Simulation summary

InGa6AlP8 (No. 1) by HSE => calculated largest eigenvalue gap in the neighborhood of the Fermi level 1.287 eV, calculated HOMO-LUMO gap 1.287 eV
ordered Bi2S0.5Te2.5 (No. 1), As atom occupying a Te lattice site (site 5 of 5), 1 in 15 by HSE06+D3(BJ) => calculated largest eigenvalue gap in the neighborhood of the Fermi level 0.670 eV, calculated HOMO-LUMO gap 0.000 eV
pyrite platinum pernitride, Ge atom occupying a N lattice site, 1 in 16 by GGA-PBEsol (remark: doubtful) => calculated largest eigenvalue gap in the neighborhood of the Fermi level 0.537 eV
ScAgP2O7 (No. 5) by DD-PBE0 => calculated largest eigenvalue gap in the neighborhood of the Fermi level 6.346 eV, calculated HOMO-LUMO gap 6.346 eV